We ran r²SCAN on a Ruddlesden-Popper Sr₃Fe₂O₆(101) slab (3.7 Å thin film) (remark: not the ground state) and found that its largest spin moment on one atom is 3.752 μB. We ran vdW-DF-cx on the point defect Zn_Ga (next to 5 Ga) in BaCoGa₆ in P4/mmm, #123 (doped with 4.17% zinc) and found that its density of states within about 0.4 eV of the Fermi level is 0.526 states/eV per atom. We ran LDA on Nb₂MoZn in P4/mmm, #123 and found that its density of states within about 0.4 eV of the Fermi level is 0.597 states/eV per atom. When Nb₅Ir₄Pd in P4/mmm, #123 is calculated with r²SCAN, the lattice constant a is 2.848 Å, the lattice constant c is 19.62 Å, the density is 13.98 g/cm³, the mean distance to the nearest neighbour is 2.792 Å and the shortest distance between two atoms is 2.770 Å. When a TiNb(110) slab in P4/mmm, #123 (12.1 Å thin film) is calculated with HSE, the density of states within about 0.2 eV of the Fermi level is 1.083 states/eV per atom. When Sc substituting for Sr in SrCa3O4 in Pm-3m (1 in 4) is calculated with DD-RSH-CAM, the calculated gap between filled and empty levels is 0.000 eV. When ZrNb₂CN₂ in P3̄m1, #164 is calculated with r²SCAN, the volume is 11.4 Å³ per atom. We ran LDA on an IrRh₈(001) slab in I4/mmm, #139 (5.7 Å thin film) (remark: doubtful: it includes the strain energy of another functional's geometry) and found that its surface energy is 3.17 J/m². When a CdSbP(100) slab in C2, #5 (4.4 Å thin film) is calculated with LDA, the electron affinity is 3.73 eV. When the neutral point defect Oᵢ in Mg₂YPd₃ in P4/mmm, #123 (24-atom simulation cell) is calculated with HSE, the density of states within about 0.4 eV of the Fermi level is 0.309 states/eV per atom. When Ba₃FeNb₂O₉ in P3̄m1, #164 is calculated with GGA-PBEsol, the density of states within about 0.4 eV of the Fermi level is 0.179 states/eV per atom, the spin polarisation near the Fermi level is -98.93 %, the shear modulus (Hill average) is 80.77 GPa, the Young's modulus (Hill average) is 206.5 GPa, the elastic constant C11 is 268.8 GPa and the elastic constant C12 is 101.7 GPa. When Cr₂CoB₂ in P4/mbm, #127 is calculated with r²SCAN, the energy of formation is -0.32 eV per atom. When LiBaSr₃Bi₃O₁₂ in R3̄m, #166 is calculated with r²SCAN, the energy of formation is -1.98 eV per atom. We ran r²SCAN+rVV10+SOC on V₃Rh₂Pt in P4/mmm, #123 and found that its volume is 13.5 Å³ per atom. When the neutral point defect Cᵢ in La₅Pb₃Se in P6₃/mcm, #193 (supercell size: 36 atoms, reference: pure elements) is calculated with rev-vdW-DF2 (remark: doubtful: it includes the strain energy of another functional's geometry), the defect formation energy is 1.60 eV. We ran HSE on Ir substituting for Pt in Ru2PtGa4 in I4/mmm (1 in 4) and found that its density of states within about 0.4 eV of the Fermi level is 0.235 states/eV per atom. We ran HSE on P substituting for O (site 4 of 4) in La3InO6 in Cmc21 (1 in 24) and found that its calculated widest gap near the Fermi level is 1.709 eV, its calculated gap between filled and empty levels is 1.709 eV, its net spin moment of the cell is 1 μB and its largest spin moment on one atom is 0.506 μB. When the point defect Sb_Zn (site 1 of 3) in ordered Hg₀.₅Zn₀.₅S₀.₅Se₀.₅ in Pm, #6 (1/6 substitution) is calculated with r²SCAN, the lattice constant a is 7.353 Å, the lattice constant b is 4.096 Å, the lattice constant c is 9.974 Å, the mean distance from the doped site to its 4 nearest neighbours is 2.699 Å and the change in volume per atom is 3.371 %. When the neutral point defect Oᵢ in Rb₄CuSi₂O₇ in P1̄, #2 (28-atom simulation cell) is calculated with optPBE-vdW, the net spin moment of the cell is 2.006 μB and the largest spin moment on one atom is 0.528 μB. When a neutral C interstitial in Ti2AlSn in P4/mmm (32-atom cell) is calculated with HSE12s, the density of states within about 0.4 eV of the Fermi level is 0.504 states/eV per atom. When ordered RbTe₀.₅Se₀.₅S₂ in P1, #1 is calculated with GGA-PBEsol, the volume is 30.4 Å³ per atom. We ran r²SCAN on the neutral point defect V_Si (site 2 of 3) in Sr₂Mg₅Si₃ in P4mm, #99 (30-atom simulation cell) and found that its density of states within about 0.4 eV of the Fermi level is 0.245 states/eV per atom. We ran GGA-PBEsol on the point defect Zn_In (site 4 of 4) in AuAgIn in P3m1, #156 (1/16 substitution) and found that its density of states within about 0.4 eV of the Fermi level is 0.301 states/eV per atom. We ran r²SCAN on Si substituting for As in Sr2SbSnAs in P-1 (1 in 6) and found that its substitution energy is 2.56 eV. We ran MACE-MPA-0 (machine-learned potential) on Rh₂AgSn₂ in P4/mbm, #127 and found that its shear modulus (Hill average) is 38.24 GPa, its Young's modulus (Hill average) is 104.0 GPa, its elastic constant C11 is 178.8 GPa, its elastic constant C12 is 118.1 GPa, its elastic constant C13 is 94.64 GPa and its elastic constant C33 is 151.8 GPa. We ran EAM (force field) on Fe3Ni2Pd3 in Cmmm and found that its volume is 12.8 Å³ per atom. When a (100) film of InGaN2 (about 8 Å thick ({11-20} on the underlying hexagonal axes)) is calculated with HISS, the calculated smallest direct gap is 2.339 eV. We ran PBEsol+DMFT on the point defect P_Se (site 3 of 4) in Hf₃VS₄Se₄ in Pm, #6 (doped with 12.5% phosphorus) and found that its largest lasting moment of a d shell in the paramagnet is 0.671 μB and its largest instantaneous moment of a d shell is 1.869 μB. We ran HSE on the point defect Al_Mg in MgYZn₄ in P6/mmm, #191 (1/6 substitution) (remark: doubtful: the cell may not be fully relaxed) and found that its substitution energy is 0.22 eV. When the neutral point defect S_Pb (next to 6 Se) in Pb₆SSe₄Te in P1, #1 (supercell size: 36 atoms, reference: pure elements) is calculated with GGA-PBEsol (remark: doubtful: it relaxed to a cell whose proportions differ from the given one's by over 8%), the defect formation energy is 2.75 eV. When a Cs₂SrSn₂Se₄(010) slab in C2/m, #12 (6.3 Å thin film) is calculated with HISS (remark: doubtful: the cells may differ in a second way, such as a distortion that only some of them made, so their differences needn't come from the stated change), the electron affinity is 2.42 eV. We ran HSE on the point defect Ga_Ti in Ba₂SnTiO₆ in Fm3̄m, #225 (1/4 substitution) (remark: doubtful: it includes the strain energy of another functional's geometry) and found that its substitution energy is 7.23 eV.